First-principles data

NF3 adsorbed on α-cristobalite SiO2(101) with 4.9 Si-CH3 per nm², coverage 0.61 per nm², intact; r²SCAN+rVV10 (remark: at best metastable, as a reacted form is lower in r2SCAN+rVV10); deformation energy of the surface 0.02 eV; adsorbate deformation energy 0.00 eV; ΔE<sub>int</sub> of the deformed adsorbate and slab -0.22 eV; ΔE<sub>c</sub>,nl on adsorption (nonlocal dispersion term) -0.15 eV; ΔZPVE upon adsorption 0.02 eV; highest harmonic ν̃ of the adsorbate 1037 1/cm
CH2F2 adsorbed on bare α-Al2O3(0001), coverage 0.73 per nm², intact; r²SCAN+rVV10; deformation energy of the surface 0.20 eV; adsorbate deformation energy 0.17 eV; ΔE<sub>int</sub> of the deformed adsorbate and slab -1.32 eV; ΔE<sub>c</sub>,nl on adsorption (nonlocal dispersion term) -0.17 eV; ΔZPVE upon adsorption 0.04 eV; highest harmonic ν̃ of the adsorbate 3186 1/cm
C2H6 adsorbed on bare Si(100), with buckled dimers (p(2×2)), coverage 0.85 per nm², intact; r²SCAN+rVV10; deformation energy of the surface 0.00 eV; adsorbate deformation energy 0.00 eV; ΔE<sub>int</sub> of the deformed adsorbate and slab -0.27 eV; ΔE<sub>c</sub>,nl on adsorption (nonlocal dispersion term) -0.17 eV
C<sub>2</sub>H<sub>6</sub> adsorbed on the fluorinated m-HfO<sub>2</sub>(-111) surface with a surface F density of 18.3 nm⁻², associative (non-dissociative) adsorption at 0.76 nm⁻²; r²SCAN+rVV10 (remark: the surface is metastable, as it has a lower form); deformation energy of the surface 0.02 eV; adsorbate deformation energy 0.01 eV; ΔE<sub>int</sub> of the deformed adsorbate and slab -0.30 eV; ΔE<sub>c</sub>,nl on adsorption (nonlocal dispersion term) -0.19 eV
TiCl<sub>4</sub> on TiN(111) covered by a full layer of F at the positions the next N atoms would take, associative (non-dissociative) adsorption at 1.08 nm⁻²; r²SCAN+rVV10 (remark: an idealized termination); deformation energy of the surface 0.00 eV; adsorbate deformation energy 0.00 eV; ΔE<sub>int</sub> of the deformed adsorbate and slab -0.42 eV; ΔE<sub>c</sub>,nl on adsorption (nonlocal dispersion term) -0.33 eV; ΔZPVE upon adsorption 0.01 eV; highest harmonic ν̃ of the adsorbate 499 1/cm